[Ir(NO₃)(H₂O)₅]²⁺ dissolved in water, octahedral, singlet, ligand bound by 1 O; ligand, in any protonation state: nitrate by B3LYP-D4/C-PCM with no outer waters → Ir–ligand bond length (O donor) 2.034 Å, shortest Ir–OH2 bond length 2.060 Å, maximum Ir–O(water) bond length 2.070 Å